| crystal | theory | remark | result |
|---|---|---|---|
| rhombohedral Ni3C(01-12) contact to orthorhombic GeSe(100) | r²SCAN+rVV10 with HSE06 band edges | this method failed a lab check: a barrier's change between two metals on one substrate | electron barrier height 0.61 eV; hole barrier height 0.72 eV |
| rhombohedral MgAl2Se4(0001) on a cubic AlAs(110) substrate | r²SCAN+rVV10 with HSE06 band edges | - | valence band offset of the film with respect to the substrate 0.20 eV; conduction band offset of the film with respect to the substrate 0.18 eV |
| Ir(111) on a lithium niobate-structured LiNbO3(11−20) substrate | r²SCAN+rVV10 | - | film–substrate separation 1.74 angstrom |
| Ag(111) on an orthorhombic perovskite-structured LaScO3(100) substrate | r²SCAN+rVV10 | - | film–substrate separation 2.23 angstrom |
| Hf5Ge3/diamond(111) stack | DFT-r2SCAN | - | interface energy per unit area 3.40 J m-2 |
| cubic CuBr(110) covered by MoSi2-type TaNi2(110) | r²SCAN+rVV10 | - | shortest interfacial contact distance 2.35 angstrom; dipole-induced potential shift at the interface -0.20 eV |
| Ta3Mn/amorphous SiO2 interface | r²SCAN with HSE06 band edges | a learned potential made the glass; doubtful | hole barrier height 5.28 eV |
| P-6m2 NbN(10-10) on P-43m Cu3NbSe4(100) | r²SCAN+rVV10 | - | shortest interfacial contact distance 1.87 angstrom |
| F-43m GaSb(110) on P-4m2 AlInAs2(100) [zincblende (110)], fit 3 | r²SCAN+rVV10 | - | reversible work per unit area to separate the interface into two free surfaces 0.91 J m-2; shortest interfacial contact distance 2.48 angstrom; dipole-induced energy shift at the interface -0.13 eV |
| HfO2(010) (Pbca) on a cubic Cs2TeCl6(100) substrate | r²SCAN+rVV10 with HSE06 band edges | - | valence band offset of the film with respect to the substrate 0.05 eV; conduction band offset of the film with respect to the substrate 2.87 eV |
| tetragonal BaO2(001) covered by cubic CaSe(100) | r²SCAN+rVV10 | - | work per unit area to separate the interface into two free surfaces 0.42 J m-2; shortest interfacial contact distance 2.50 angstrom; dipole-induced potential shift at the interface 0.61 eV |
| Hf5Si3 on Si(111), with segregated In | DFT-r2SCAN | - | interface energy per unit area 1.07 J m-2 |
| hexagonal HfB2(10-11) covered by CsCl-type NdZn(110) | r²SCAN+rVV10 | - | work per unit area to separate the interface into two free surfaces 2.92 J m-2; shortest interfacial contact distance 2.21 angstrom; ΔΦ (film relative to the substrate) -1.00 eV |
| GdSi2 on Si(001), with segregated Ge | DFT-r2SCAN | - | interface energy per unit area 0.71 J m-2 |
| Cu(001) on a CuAl2-structured W2B(101) substrate | r²SCAN+rVV10 | - | reversible work per unit area to separate the interface into two free surfaces 3.95 J m-2; Wad (capped at 2γ_metal) 3.95 J m-2; equilibrium wetting angle θeq 17 deg; film–substrate separation 1.70 angstrom |
| HfS3/WSSe heterobilayer | r²SCAN+rVV10 with HSE06 band edges | - | conduction band offset of the top layer with respect to the bottom layer -1.265 eV |